Relaxed structures from a DFT study of these cases:
- an O vacancy with added N near the interface of orthorhombic Hf0.5Zr0.5O2(100) on amorphous Al2O3
- an O vacancy near the interface of orthorhombic Hf0.5Zr0.5O2(100) on amorphous Al2O3

They can include metastable forms and reference structures, such as a clean host or a free molecule. Learned potentials proposed many of the starting structures, and made any amorphous part.

A periodic cell (Al54Hf25NO180Zr25, charge +1), relaxed in HSE06:
285
Lattice="11.3069 0 0 0.0483 11.343 0 0 0 24.4208" pbc="T T T"
O 6.208 1.592 0.113
O 7.104 3.969 0.084
O 3.616 8.176 0.115
O 7.518 8.681 0.1
O 4.48 10.772 0.094
O 1.382 3.395 0.181
O 4.694 4.493 0.237
O 8.625 6.11 0.17
O 10.065 10.076 0.383
O 8.944 2.185 0.465
O 11.131 6.461 0.519
O 1.803 10.994 0.515
Zr 6.407 11.105 0.944
Zr 1.911 1.639 1.138
Zr 8.865 4.26 1.15
Zr 4.143 6.385 1.052
Zr 11.096 8.32 1.22
Hf 1.074 5.07 1.419
Hf 9.86 0.624 1.542
Hf 5.537 3.045 1.468
Hf 7.548 7.221 1.497
Hf 3.24 9.735 1.457
O 3.776 1.832 1.813
O 8.152 10.964 1.959
O 10.644 4.052 2.076
O 1.53 8.616 2.07
O 5.921 6.203 2.238
O 9.446 7.933 2.416
O 0.407 1.155 2.486
O 2.793 5.656 2.526
O 5.08 10.226 2.464
O 7.303 3.424 2.574
O 6.05 1.228 2.715
O 3.849 8.015 2.734
O 1.62 3.415 2.796
O 8.362 5.681 2.794
O 10.552 10.304 2.859
O 0.379 6.422 3.097
O 7.098 8.562 3.096
O 2.643 10.968 3.107
O 9.39 1.789 3.198
O 4.879 3.967 3.217
Zr 4.341 0.648 3.718
Zr 8.791 9.669 3.692
Zr 11.139 2.906 3.772
Zr 2.109 7.439 3.778
Zr 6.587 5.142 3.855
Hf 7.555 1.86 4.072
Hf 3.071 4.101 4.111
Hf 9.88 6.385 4.066
Hf 5.326 8.664 4.076
Hf 0.799 10.914 4.084
O 3.195 2.042 4.634
O 0.962 8.881 4.647
O 7.734 11.133 4.623
O 10.016 4.359 4.666
O 5.456 6.632 4.708
O 0.157 1.3 5.118
O 2.42 5.846 5.129
O 9.223 8.12 5.083
O 4.697 10.406 5.109
O 6.939 3.556 5.189
O 5.819 1.313 5.386
O 1.319 3.566 5.413
O 8.101 5.849 5.379
O 3.563 8.14 5.38
O 10.389 10.388 5.426
O 8.857 2.059 5.813
O 4.353 4.322 5.842
O 11.139 6.598 5.803
O 6.633 8.878 5.794
O 2.101 11.115 5.822
Zr 1.958 1.804 6.394
Zr 8.748 4.105 6.4
Zr 4.236 6.382 6.397
Zr 11.019 8.649 6.378
Zr 6.525 10.911 6.376
Hf 9.988 0.638 6.7
Hf 5.498 2.898 6.741
Hf 0.967 5.169 6.713
Hf 7.77 7.442 6.704
Hf 3.264 9.72 6.721
O 3.783 1.755 7.309
O 10.582 4.026 7.302
O 6.082 6.302 7.263
O 1.538 8.62 7.3
O 8.334 10.844 7.287
O 0.459 1.139 7.724
O 2.736 5.687 7.717
O 7.268 3.437 7.762
O 9.539 7.972 7.754
O 5.051 10.233 7.778
O 8.45 5.702 7.989
O 3.898 7.981 7.998
O 10.67 10.223 8.012
O 6.143 1.18 8.057
O 1.612 3.414 8.055
O 9.414 1.8 8.461
O 4.911 4.032 8.486
O 0.39 6.319 8.456
O 7.189 8.557 8.452
O 2.7 10.855 8.495
Zr 4.392 0.615 9.036
Zr 11.1 2.895 9.023
Zr 6.637 5.186 9.007
Zr 2.119 7.428 8.999
Zr 8.899 9.709 9.034
Hf 3.094 4.079 9.33
Hf 0.832 10.844 9.283
Hf 7.62 1.876 9.403
Hf 9.89 6.399 9.353
Hf 5.385 8.623 9.363
O 5.403 6.592 9.834
O 0.948 8.844 9.927
O 7.774 11.168 9.912
O 3.28 2.047 9.97
O 10.045 4.367 9.984
O 2.471 5.799 10.248
O 0.211 1.229 10.287
O 7.034 3.613 10.341
O 9.302 8.127 10.419
O 4.789 10.383 10.474
O 8.084 5.881 10.553
O 10.336 10.447 10.631
O 1.328 3.549 10.716
O 3.55 8.164 10.662
O 5.82 1.367 10.78
O 6.74 8.873 11.048
O 8.91 2.017 11.15
O 4.377 4.324 11.211
O 11.149 6.629 11.188
O 2.134 10.986 11.178
Zr 1.874 1.635 11.485
Zr 8.646 4.127 11.641
Zr 4.136 6.397 11.598
Zr 11.077 8.764 11.649
Zr 6.634 10.844 11.616
Hf 0.864 5.115 11.931
Hf 7.871 7.385 11.966
Hf 5.234 2.823 12.143
Hf 3.424 9.696 12.108
Hf 10.058 0.63 12.177
O 5.929 6.742 12.4
O 10.494 4.146 12.63
O 3.401 2.002 12.745
O 2.448 6.03 12.743
O 8.441 10.731 12.748
O 1.534 8.58 12.794
O 0.429 1.669 12.919
O 7.061 3.172 12.94
O 8.283 5.633 13.102
O 9.655 8.071 13.118
O 11.113 10.359 13.112
O 5.719 0.503 13.296
N 5.328 10.36 13.307
O 3.954 7.942 13.393
O 7.361 8.247 13.815
O 9.482 1.981 13.872
Al 11.003 3.012 13.934
O 1.403 3.92 13.891
O 2.852 10.477 13.935
Al 5.685 7.626 14.009
O 4.404 3.764 14.148
Al 2.157 7.233 14.05
Al 8.681 9.479 14.083
Al 2.875 2.877 14.201
Al 1.194 9.927 14.208
Al 7.954 2.662 14.346
O 0.336 6.384 14.428
Al 10.185 7.335 14.729
Al 7.716 5.656 14.772
O 5.948 5.996 14.848
Al 6.379 0.132 14.924
Al 4.196 9.971 15.066
Al 4.455 5.115 15.235
O 2.795 5.868 15.323
O 1.608 8.434 15.3
O 7.803 10.447 15.316
O 7.032 1.668 15.393
O 8.123 4.055 15.409
Al 0.993 4.996 15.396
O 10.065 9.019 15.385
O 5.293 8.51 15.513
O 2.265 2.105 15.551
O 10.833 3.882 15.578
O 8.925 6.57 15.715
O 0.758 10.967 15.652
O 5.052 11.318 15.933
Al 1.61 0.904 16.538
O 3.233 9.911 16.576
Al 11.018 9.933 16.596
Al 9.399 3.92 16.673
O 4.411 4.854 16.98
Al 2.211 8.612 16.977
Al 8.22 10.241 17.016
Al 7.331 1.93 17.109
Al 6.109 8.123 17.052
O 1.188 5.25 17.214
O 9.081 2.258 17.27
O 6.637 6.421 17.438
O 7.853 8.573 17.369
Al 2.93 5.656 17.543
O 9.815 10.839 17.465
Al 4.308 10.987 17.559
O 7.287 0.259 17.738
O 6.454 3.199 17.748
Al 8.554 6.84 17.692
O 0.424 1.356 17.787
O 3.112 7.373 17.8
O 0.717 9.141 17.819
O 2.757 0.635 17.871
Al 5.937 4.812 17.902
O 9.011 5.042 17.977
O 5.345 9.403 17.973
Al 10.066 1.13 18.285
O 10.323 7.137 18.263
Al 0.214 5.849 18.592
O 5.045 0.314 19.03
Al 1.613 1.081 19.192
O 3.107 5.34 19.342
Al 0.035 8.323 19.315
Al 6.865 0.123 19.453
O 1.216 6.993 19.485
O 5.863 4.887 19.665
O 7.985 6.77 19.72
Al 5.016 9.193 19.66
O 10.191 2.141 19.79
O 1.674 2.841 19.758
O 10.858 4.741 19.784
Al 3.055 7.24 19.796
O 8.811 0.198 19.941
O 5.002 7.452 19.887
O 3.235 9.191 19.875
Al 9.049 5.127 19.969
O 0.513 11.173 19.993
O 9.821 8.89 20.144
O 8.107 3.706 20.328
Al 3.048 3.871 20.275
Al 6.31 6.412 20.34
O 6.819 1.631 20.366
O 4.444 2.826 20.378
Al 0.085 3.21 20.425
O 6.425 10.037 20.371
O 2.735 0.538 20.524
Al 4.409 1.073 20.469
Al 6.27 3.364 20.541
Al 8.6 1.989 20.636
Al 10.238 10.579 20.663
Al 2.047 10.23 20.759
O 0.817 8.929 20.976
Al 8.902 7.684 21.152
O 9.32 5.986 21.576
O 3.029 7.17 21.815
O 4.979 0.296 21.979
O 2.505 4.294 21.957
O 7.736 8.694 22.037
O 0.212 2.767 22.133
O 6.41 6.234 22.081
Al 6.3 10.31 22.121
O 6.247 3.504 22.331
O 8.742 2.056 22.402
Al 0.262 8.111 22.417
O 2.768 10.092 22.43
O 10.267 10.561 22.413
O 0.463 6.355 22.454
O 5.287 8.889 22.544
Al 2.12 5.902 22.658
Al 3.586 8.553 22.808
Al 1.782 2.983 22.934
O 9.86 7.982 22.907
Al 3.618 0.136 23.12
Al 6.581 7.772 23.102
Al 10.056 6.001 23.3
O 2.72 1.603 23.405
Al 7.332 2.487 23.447
Al 10.182 2.473 23.416
Al 6.054 4.976 23.426
Al 8.831 9.573 23.407
O 7.415 10.866 23.396
O 10.029 4.225 23.788
O 0.799 8.943 23.836
Al 0.224 10.679 23.82
O 11.121 1.096 24.236
O 5.919 6.683 24.335
O 2.419 5.831 24.384

A periodic cell (Al54Hf25NO180Zr25, net moment 1 μB), relaxed in HSE06:
285
Lattice="11.3069 0 0 0.0483 11.343 0 0 0 24.4208" pbc="T T T"
O 6.207 1.597 0.107
O 7.108 3.97 0.075
O 3.616 8.176 0.12
O 7.529 8.674 0.103
O 4.479 10.777 0.097
O 1.382 3.395 0.175
O 4.697 4.495 0.237
O 8.629 6.106 0.176
O 10.07 10.072 0.39
O 8.953 2.186 0.474
O 11.135 6.458 0.519
O 1.805 10.993 0.516
Zr 6.408 11.113 0.948
Zr 1.913 1.641 1.137
Zr 4.146 6.387 1.056
Zr 8.867 4.257 1.154
Zr 11.101 8.314 1.226
Hf 1.078 5.07 1.421
Hf 9.865 0.623 1.548
Hf 5.541 3.049 1.47
Hf 7.554 7.22 1.505
Hf 3.245 9.737 1.464
O 3.778 1.836 1.807
O 8.153 10.966 1.959
O 10.648 4.053 2.075
O 1.534 8.618 2.072
O 5.925 6.2 2.24
O 9.45 7.935 2.421
O 0.413 1.156 2.488
O 2.797 5.658 2.526
O 5.084 10.229 2.467
O 7.307 3.427 2.572
O 6.053 1.231 2.711
O 3.853 8.018 2.74
O 1.624 3.418 2.794
O 8.365 5.682 2.8
O 10.551 10.31 2.87
O 0.381 6.426 3.096
O 7.101 8.562 3.101
O 2.647 10.967 3.111
O 9.395 1.791 3.201
O 4.883 3.968 3.217
Zr 4.347 0.651 3.725
Zr 8.794 9.67 3.706
Zr 11.146 2.907 3.778
Zr 2.112 7.443 3.788
Zr 6.59 5.146 3.865
Hf 7.561 1.862 4.077
Hf 3.075 4.103 4.117
Hf 9.885 6.387 4.077
Hf 5.331 8.667 4.089
Hf 0.804 10.914 4.097
O 3.195 2.043 4.629
O 7.738 11.136 4.627
O 10.02 4.359 4.666
O 5.46 6.636 4.71
O 0.962 8.88 4.65
O 0.16 1.302 5.122
O 2.422 5.848 5.128
O 9.226 8.123 5.088
O 4.702 10.41 5.117
O 6.946 3.557 5.189
O 5.819 1.319 5.372
O 1.325 3.567 5.413
O 8.107 5.852 5.386
O 3.568 8.143 5.386
O 10.395 10.388 5.439
O 8.858 2.056 5.818
O 4.358 4.325 5.839
O 11.141 6.597 5.806
O 6.637 8.881 5.802
O 2.106 11.114 5.826
Zr 1.961 1.806 6.404
Zr 8.756 4.106 6.412
Zr 4.237 6.386 6.411
Zr 11.019 8.65 6.399
Zr 6.523 10.923 6.388
Hf 9.991 0.639 6.717
Hf 5.504 2.899 6.743
Hf 0.972 5.167 6.727
Hf 7.769 7.445 6.72
Hf 3.268 9.72 6.742
O 3.792 1.75 7.297
O 10.586 4.021 7.303
O 6.085 6.293 7.263
O 1.542 8.618 7.301
O 8.333 10.845 7.297
O 0.467 1.139 7.726
O 2.741 5.693 7.715
O 7.273 3.441 7.764
O 9.537 7.978 7.76
O 5.06 10.234 7.795
O 6.159 1.177 8.021
O 8.454 5.702 7.995
O 3.906 7.985 8.008
O 10.666 10.228 8.027
O 1.615 3.421 8.056
O 9.421 1.799 8.469
O 4.913 4.015 8.486
O 0.39 6.326 8.452
O 7.185 8.549 8.467
O 2.703 10.839 8.497
Zr 4.405 0.617 9.039
Zr 11.117 2.889 9.043
Zr 6.637 5.184 9.018
Zr 2.131 7.417 9.01
Zr 8.881 9.731 9.065
Hf 0.841 10.835 9.299
Hf 7.62 1.88 9.407
Hf 3.108 4.043 9.366
Hf 9.895 6.409 9.36
Hf 5.394 8.624 9.408
O 5.403 6.58 9.838
O 3.21 2.001 9.929
O 0.948 8.831 9.928
O 7.751 11.184 9.939
O 10.073 4.382 9.986
O 2.456 5.776 10.244
O 0.213 1.218 10.291
O 7.039 3.617 10.35
O 9.3 8.138 10.42
O 4.763 10.389 10.509
O 8.082 5.9 10.554
O 10.334 10.447 10.629
O 5.764 1.396 10.673
O 1.324 3.519 10.724
O 3.553 8.118 10.673
O 6.728 8.908 11.061
O 8.893 2.029 11.159
O 4.356 4.28 11.21
O 11.134 6.629 11.192
O 2.128 10.951 11.197
Zr 1.886 1.592 11.514
Zr 4.126 6.324 11.615
Zr 8.647 4.175 11.659
Zr 11.072 8.77 11.656
Zr 6.562 10.932 11.678
Hf 0.836 5.089 11.914
Hf 7.862 7.426 11.961
Hf 3.427 9.616 12.13
Hf 10.028 0.626 12.18
Hf 5.344 2.78 12.199
O 5.928 6.74 12.388
O 10.48 4.134 12.643
O 3.425 1.991 12.738
O 2.406 5.978 12.741
O 8.453 10.705 12.716
O 1.529 8.555 12.797
O 0.41 1.656 12.925
O 7.113 3.432 12.966
O 8.362 5.724 13.11
O 9.646 8.104 13.119
O 11.13 10.36 13.107
O 6.124 1.032 13.159
N 5.316 10.12 13.338
O 3.901 7.801 13.412
O 7.335 8.263 13.816
O 9.444 1.97 13.869
Al 10.979 2.991 13.938
O 1.386 3.897 13.898
O 2.869 10.454 13.927
Al 5.663 7.612 13.998
O 4.408 3.768 14.149
Al 2.145 7.196 14.051
Al 8.652 9.499 14.077
Al 2.883 2.877 14.183
Al 1.204 9.915 14.202
Al 7.896 2.647 14.327
O 0.317 6.38 14.448
Al 6.327 0.199 14.733
Al 7.721 5.642 14.746
Al 10.159 7.335 14.716
O 5.957 5.981 14.838
Al 4.226 9.932 15.053
Al 4.463 5.112 15.236
O 2.781 5.834 15.346
O 1.612 8.423 15.296
O 7.764 10.499 15.267
O 7.008 1.684 15.434
O 8.118 4.051 15.403
Al 0.974 4.976 15.395
O 10.04 9.023 15.389
O 2.29 2.086 15.534
O 5.262 8.449 15.527
O 10.821 3.863 15.583
O 0.765 10.953 15.649
O 8.912 6.568 15.721
O 5.061 11.322 15.86
Al 1.633 0.889 16.519
O 3.245 9.917 16.564
Al 11.003 9.933 16.588
Al 9.38 3.923 16.663
O 4.423 4.861 16.983
Al 6.117 8.12 17.044
Al 2.211 8.625 16.968
Al 8.19 10.273 16.958
Al 7.316 1.929 17.122
O 1.173 5.236 17.218
O 9.073 2.269 17.272
O 7.855 8.591 17.337
O 9.799 10.856 17.445
Al 2.92 5.655 17.512
O 6.643 6.426 17.45
Al 4.338 11.007 17.512
Al 8.556 6.846 17.663
O 7.293 0.263 17.761
O 0.443 1.351 17.769
O 6.458 3.196 17.807
O 3.092 7.372 17.795
O 0.71 9.145 17.814
O 2.776 0.64 17.858
Al 5.942 4.817 17.91
O 9.004 5.046 17.976
O 5.354 9.41 17.952
Al 10.08 1.147 18.237
O 10.319 7.135 18.262
Al 0.205 5.841 18.592
O 5.049 0.301 19.021
Al 1.625 1.072 19.179
O 3.099 5.336 19.326
Al 11.34 8.321 19.31
Al 6.877 0.106 19.467
O 1.205 6.986 19.491
Al 5 9.205 19.633
O 5.858 4.9 19.675
O 7.981 6.776 19.728
O 10.183 2.109 19.776
O 1.667 2.831 19.754
O 10.849 4.725 19.779
Al 3.048 7.236 19.779
O 4.994 7.462 19.877
O 3.223 9.187 19.863
O 8.778 0.171 20.003
Al 9.039 5.124 19.961
O 0.516 11.17 19.991
O 9.825 8.886 20.148
O 8.109 3.694 20.325
Al 3.04 3.869 20.262
Al 6.303 6.428 20.341
O 6.803 1.623 20.375
O 4.438 2.825 20.365
Al 0.072 3.189 20.413
O 6.406 10.024 20.375
O 2.743 0.532 20.515
Al 4.42 1.069 20.458
Al 6.268 3.363 20.52
Al 8.59 1.969 20.637
Al 10.237 10.577 20.667
Al 2.046 10.227 20.755
O 0.818 8.926 20.978
Al 8.9 7.68 21.149
O 9.32 5.981 21.575
O 3.032 7.166 21.816
O 2.499 4.29 21.95
O 4.979 0.295 21.979
O 7.739 8.696 22.039
O 0.203 2.757 22.126
O 6.407 6.244 22.083
Al 6.299 10.305 22.122
O 6.239 3.513 22.319
O 8.735 2.057 22.405
Al 0.262 8.109 22.418
O 2.772 10.089 22.428
O 10.277 10.554 22.419
O 0.464 6.352 22.455
O 5.289 8.888 22.562
Al 2.122 5.899 22.656
Al 3.587 8.548 22.811
Al 1.774 2.978 22.926
O 9.86 7.976 22.91
Al 3.619 0.134 23.118
Al 6.587 7.774 23.109
Al 10.057 5.998 23.299
O 2.715 1.599 23.399
Al 7.317 2.494 23.431
Al 10.177 2.47 23.42
Al 6.054 4.98 23.422
Al 8.834 9.571 23.411
O 7.413 10.861 23.4
O 10.031 4.223 23.787
O 0.802 8.938 23.839
Al 0.228 10.675 23.826
O 11.122 1.093 24.237
O 5.923 6.683 24.34
O 2.423 5.829 24.382

A periodic cell (Al54Hf25NO180Zr25, charge -1), relaxed in HSE06:
285
Lattice="11.3069 0 0 0.0483 11.343 0 0 0 24.4208" pbc="T T T"
O 7.112 3.961 0.046
O 6.201 1.6 0.094
O 3.615 8.17 0.123
O 7.545 8.656 0.101
O 4.477 10.778 0.097
O 1.376 3.387 0.163
O 4.701 4.492 0.233
O 8.631 6.094 0.174
O 10.077 10.059 0.399
O 8.984 2.182 0.501
O 11.138 6.448 0.515
O 1.807 10.986 0.516
Zr 6.408 11.118 0.95
Zr 1.911 1.637 1.131
Zr 4.147 6.383 1.06
Zr 8.868 4.241 1.153
Zr 11.106 8.297 1.234
Hf 1.08 5.061 1.42
Hf 5.54 3.047 1.468
Hf 7.56 7.208 1.507
Hf 3.248 9.734 1.466
Hf 9.871 0.613 1.555
O 3.777 1.835 1.796
O 8.152 10.962 1.956
O 10.65 4.056 2.077
O 1.538 8.617 2.076
O 5.929 6.187 2.236
O 9.451 7.926 2.421
O 0.418 1.149 2.487
O 2.798 5.652 2.524
O 5.089 10.225 2.464
O 7.307 3.42 2.561
O 6.052 1.229 2.708
O 3.856 8.012 2.739
O 1.627 3.412 2.789
O 8.368 5.673 2.801
O 10.547 10.305 2.886
O 0.384 6.43 3.088
O 7.101 8.555 3.093
O 2.651 10.962 3.112
O 9.4 1.785 3.208
O 4.883 3.962 3.213
Zr 4.348 0.644 3.731
Zr 8.791 9.66 3.714
Zr 11.15 2.899 3.783
Zr 2.114 7.442 3.795
Zr 6.593 5.139 3.869
Hf 7.566 1.853 4.082
Hf 3.078 4.097 4.121
Hf 9.891 6.377 4.082
Hf 5.334 8.661 4.092
Hf 0.806 10.906 4.109
O 3.199 2.038 4.626
O 7.743 11.132 4.626
O 10.027 4.351 4.665
O 5.464 6.63 4.705
O 0.967 8.875 4.655
O 0.161 1.297 5.122
O 2.425 5.843 5.126
O 9.229 8.114 5.087
O 4.703 10.405 5.112
O 6.949 3.547 5.182
O 5.823 1.309 5.377
O 1.332 3.561 5.414
O 8.112 5.84 5.382
O 3.574 8.137 5.386
O 10.403 10.38 5.458
O 8.859 2.046 5.821
O 4.363 4.319 5.835
O 11.148 6.591 5.803
O 6.647 8.878 5.787
O 2.112 11.112 5.824
Zr 1.962 1.801 6.414
Zr 8.758 4.096 6.422
Zr 4.24 6.381 6.417
Zr 11.019 8.645 6.421
Zr 6.521 10.915 6.4
Hf 9.987 0.628 6.737
Hf 0.977 5.163 6.736
Hf 7.777 7.438 6.718
Hf 5.502 2.889 6.754
Hf 3.27 9.717 6.751
O 3.79 1.744 7.3
O 10.591 4.018 7.302
O 6.089 6.283 7.255
O 1.546 8.618 7.304
O 8.323 10.847 7.309
O 0.467 1.133 7.725
O 2.748 5.69 7.714
O 7.27 3.436 7.756
O 9.539 7.964 7.755
O 5.061 10.23 7.787
O 6.149 1.176 8.039
O 8.457 5.693 7.99
O 3.912 7.981 8.007
O 1.618 3.419 8.062
O 10.648 10.226 8.054
O 0.402 6.327 8.446
O 7.181 8.544 8.43
O 9.418 1.804 8.474
O 4.911 4.006 8.486
O 2.702 10.837 8.492
Zr 6.64 5.176 9.021
Zr 2.147 7.413 9.025
Zr 4.403 0.602 9.064
Zr 11.123 2.883 9.057
Zr 8.841 9.733 9.112
Hf 0.843 10.831 9.312
Hf 7.624 1.859 9.432
Hf 3.115 4.031 9.385
Hf 9.906 6.407 9.356
Hf 5.411 8.6 9.42
O 5.4 6.558 9.83
O 3.207 1.993 9.94
O 0.964 8.83 9.927
O 10.088 4.386 9.986
O 7.754 11.203 9.964
O 2.464 5.77 10.25
O 0.226 1.219 10.287
O 7.033 3.608 10.347
O 9.337 8.13 10.411
O 8.084 5.905 10.548
O 4.776 10.351 10.489
O 10.338 10.453 10.647
O 5.731 1.371 10.708
O 1.329 3.507 10.73
O 3.561 8.1 10.678
O 6.847 8.923 10.968
O 8.908 2.05 11.159
O 4.37 4.283 11.216
O 11.149 6.625 11.174
O 2.144 10.954 11.195
Zr 1.883 1.57 11.543
Zr 4.12 6.328 11.649
Zr 8.639 4.185 11.663
Zr 11.09 8.774 11.662
Zr 6.488 10.876 11.762
Hf 0.824 5.078 11.904
Hf 7.897 7.444 11.965
Hf 9.994 0.619 12.192
Hf 5.346 2.777 12.199
Hf 3.473 9.593 12.176
O 5.92 6.906 12.339
O 10.471 4.144 12.644
O 8.454 10.684 12.725
O 3.434 2.001 12.756
O 2.381 5.94 12.75
O 1.498 8.543 12.818
O 0.377 1.655 12.929
O 7.089 3.496 12.951
O 8.365 5.738 13.094
O 9.705 8.1 13.119
O 11.116 10.372 13.126
O 6.258 1.082 13.194
N 5.295 9.94 13.267
O 3.822 7.742 13.43
O 9.396 1.998 13.874
Al 10.946 2.995 13.936
O 1.371 3.875 13.925
Al 5.649 7.915 13.881
O 7.443 8.223 13.866
O 2.837 10.467 13.931
O 4.408 3.822 14.137
Al 2.116 7.185 14.054
Al 8.689 9.511 14.093
Al 2.901 2.906 14.197
Al 1.189 9.909 14.206
Al 7.83 2.671 14.316
O 0.313 6.373 14.458
Al 7.671 5.73 14.718
Al 10.166 7.339 14.723
Al 6.355 0.242 14.755
O 5.935 6.095 14.776
Al 4.235 9.977 15.005
Al 4.484 5.202 15.192
O 1.579 8.423 15.31
O 7.787 10.533 15.277
O 8.047 4.108 15.381
Al 0.958 4.968 15.397
O 2.76 5.834 15.37
O 10.042 9.03 15.41
O 6.985 1.73 15.488
O 2.359 2.077 15.546
O 5.259 8.508 15.527
O 10.786 3.882 15.573
O 8.929 6.56 15.733
O 0.764 10.963 15.659
O 5.021 -0.001 15.846
Al 1.679 0.877 16.508
O 3.244 9.937 16.537
Al 9.327 3.99 16.614
Al 11.015 9.938 16.601
O 4.452 4.898 16.947
Al 6.126 8.137 17.006
Al 2.218 8.641 16.957
Al 8.206 10.297 16.967
Al 7.312 1.957 17.164
O 9.069 2.323 17.238
O 1.163 5.219 17.22
O 7.866 8.615 17.335
O 6.652 6.45 17.438
Al 2.92 5.658 17.46
O 9.819 10.894 17.455
Al 4.352 10.997 17.499
O 0.486 1.382 17.747
Al 8.556 6.86 17.654
O 7.327 0.285 17.795
O 3.075 7.374 17.791
O 0.716 9.149 17.828
O 2.792 0.625 17.871
O 6.449 3.203 17.889
Al 5.947 4.842 17.898
O 5.355 9.408 17.945
O 8.965 5.058 17.98
Al 10.12 1.219 18.14
O 10.322 7.124 18.27
Al 0.209 5.826 18.596
O 5.058 0.289 19.016
Al 1.638 1.061 19.18
O 3.093 5.324 19.293
Al 0.039 8.312 19.315
Al 6.881 0.085 19.494
O 1.2 6.968 19.505
Al 4.983 9.2 19.619
O 10.153 2.056 19.746
O 5.856 4.926 19.668
O 7.973 6.79 19.733
O 1.649 2.815 19.76
O 10.83 4.692 19.76
Al 3.043 7.223 19.757
Al 9.024 5.118 19.947
O 4.976 7.461 19.878
O 3.209 9.181 19.85
O 0.522 11.169 19.999
O 8.707 0.123 20.133
O 9.832 8.882 20.148
Al 3.024 3.865 20.243
O 4.425 2.826 20.336
O 8.111 3.675 20.322
Al 6.298 6.445 20.342
O 6.772 1.621 20.38
Al 0.041 3.152 20.395
O 6.379 10.001 20.38
O 2.756 0.525 20.52
Al 4.435 1.069 20.451
Al 6.258 3.369 20.468
Al 8.566 1.937 20.647
Al 10.229 10.577 20.674
Al 2.046 10.222 20.755
O 0.823 8.917 20.982
Al 8.9 7.678 21.146
O 9.322 5.974 21.564
O 3.035 7.154 21.82
O 2.483 4.279 21.938
O 4.986 0.295 21.982
O 7.743 8.699 22.04
O 0.177 2.733 22.112
O 6.413 6.252 22.082
Al 6.303 10.292 22.125
O 6.207 3.528 22.284
O 8.711 2.058 22.417
Al 0.264 8.101 22.419
O 2.777 10.078 22.426
O 10.292 10.538 22.428
O 0.464 6.343 22.454
O 5.293 8.882 22.579
Al 2.121 5.888 22.654
Al 3.59 8.537 22.812
Al 1.753 2.962 22.909
O 9.861 7.964 22.906
Al 3.62 0.129 23.111
Al 6.595 7.773 23.116
Al 10.056 5.987 23.293
O 2.704 1.59 23.387
Al 7.262 2.506 23.383
Al 10.161 2.458 23.43
Al 6.049 4.985 23.412
Al 8.841 9.563 23.414
O 7.411 10.85 23.412
O 10.032 4.214 23.782
O 0.806 8.923 23.845
Al 0.234 10.661 23.833
O 11.125 1.081 24.234
O 5.922 6.679 24.339
O 2.427 5.82 24.38
